{"compound": "Mo2KBr11", "space_group": "P-1, triclinic", "method": "r2SCAN+U+rVV10", "distance between the nearest molybdenum and bromine atoms [angstrom]": 2.42, "distance between the nearest potassium and bromine atoms [angstrom]": 3.38}